Task: estimate the rev-vdW-DF2 result for solid Cr(hfac)3 (molecular crystal, space group P21/c, 4 formula units per primitive cell).
Answer: average Cr–O bond length 1.952 Å, closest intermolecular F···C contact 2.99 Å, closest approach of fluorine atoms in different molecules 2.75 Å, closest intermolecular F···H contact 2.50 Å and closest intermolecular Cr···F contact 3.97 Å